Simulation summary

Zr4AgGa (I422)
functional: r2SCAN+SOC
mean density of states in a window of roughly ±0.2 eV centred on EF: 1.036 states/eV per atom

WAu5 (Cmmm)
functional: r2SCAN meta-GGA
remark: without LO-TO splitting
highest-frequency Γ mode without LO–TO splitting: 145 cm-1

ordered CaOBr0.5Cl0.5 (C2/m)
functional: BEEF-vdW
calculated energy gap: 2.92 eV

Ca2SbN3 (C2/c)
functional: HSE06 hybrid DFT
calculated energy gap: 2.51 eV

Hf4ZrRh (P4/mmm)
functional: DFT (PBEsol)
intrinsic resistivity at 300 K: 47.8 uOhm cm

TaWMo4 (Cmmm), -3% biaxial strain in the (010) plane, other dimensions held
functional: PET-OMat-S (machine-learned potential)
lowest optical-branch frequency at the BZ center (negative for an imaginary mode): 148.7 cm-1

Sn2CdS2Se (P3m1), on the lattice of Pb2CdS2Se
functional: HSE06 hybrid DFT
calculated energy gap: 0.76 eV

CaB2ZrO6 (R-3c)
functional: DFT-LDA
hole effective mass mh* harmonically averaged over directions: 2.135 m_e

AgInSTe (I2_12_12_1)
functional: r2SCAN-L
electron effective mass m*: 0.09 m_e

CrCu3Te3Se (R3m)
functional: HSE06 hybrid DFT
mean density of states in a window of roughly ±0.4 eV centred on EF: 0.386 states/eV per atom
near-EF spin polarization: 31.22 %
maximum spin magnetic moment on a single atom: 2.905 μ_B
mixing energy relative to CrCu3Se4 and CrCu3Te4 in the P-43m structure: 1.799 meV per atom

AuPd2In (I4/mmm)
functional: DFT (PBEsol)
formation energy: -0.44 eV atom⁻¹

HfTiNb8 (Cmmm), +4.5% biaxial strain in the (010) plane
functional: HSE03
mean density of states in a window of roughly ±0.2 eV centred on EF: 1.181 states/eV per atom
strain energy: 27.95 meV per atom
⟨σ∥⟩ (tension positive): 5.989 GPa

Sn2GeSi5 (P3m1)
functional: OFR2
mean density of states in a window of roughly ±0.2 eV centred on EF: 0.077 states/eV per atom

PdAu4Sn (C2/m), +2.25% biaxial strain in the (010) plane
functional: DFT-LDA
mean atomic volume: 17.3 Å³/atom

SrFePtP2 (I-4m2)
functional: vdW-DF3-opt2
mean density of states in a window of roughly ±0.2 eV centred on EF: 0.633 states/eV per atom

Al6N5P (P31m)
functional: DFT (PBEsol)
lowest optical-branch frequency at the BZ center (negative for an imaginary mode): 196.1 cm-1
average electronic part of the relative permittivity: 5.612
isotropic average of the lattice thermal conductivity tensor at 300 K: 69.35 W/(m K)
lattice contribution to the thermal conductivity normal to the c axis at 300 K: 66.95 W/(m K)
phonon thermal conductivity along the c-axis at 300 K: 74.16 W/(m K)
average lattice thermal conductivity of the isotopically pure crystal at 300 K: 69.38 W/(m K)

RhCu2 (I4/mmm)
functional: r2SCAN meta-GGA
mean atomic volume: 12.3 Å³/atom

W2IrCo (I4/mmm), on the lattice of W2IrRh
functional: r2SCAN meta-GGA
c-axis Drude plasma frequency: 5.053 eV
ρ × λ (directional average): 9.379 10⁻¹⁶ Ω m²
resistivity–mean free path product in the basal plane: 8.306 10⁻¹⁶ Ω m²
ρλ figure of merit for c-axis transport: 12.65 10⁻¹⁶ Ω m²

ordered Ga0.5Al0.5BP2 (Amm2), on the lattice of GaAlB2As4
functional: r2SCAN meta-GGA
remark: without LO-TO splitting
highest-frequency Γ mode without LO–TO splitting: 599 cm-1

ordered Mg0.5Hg0.5Te (P3m1), at 3 GPa
functional: HSE06 hybrid DFT
calculated energy gap: 1.20 eV

Hf2AuAg3 (P4mm)
functional: r2SCAN+rVV10
formation energy: -0.16 eV atom⁻¹

TiMoS3Se (P3m1), +1.5% uniaxial strain along [11-20]
functional: GFN1-xTB (tight binding)
remark: doubtful: it relaxed to a cell whose proportions differ from the given one's by over 8%
mean density of states in a window of roughly ±0.2 eV centred on EF: 0.692 states/eV per atom
strain energy: 1.469 meV per atom
σ (uniaxial, tension positive): 1.684 GPa

BaMgIn3 (I-4m2), +1% biaxial strain in the (001) plane
functional: r2SCAN meta-GGA
remark: without LO-TO splitting
highest-frequency Γ mode without LO–TO splitting: 188 cm-1

CaCu2As2 (P-3m1)
functional: DFT (PBEsol)
formation energy: -0.42 eV atom⁻¹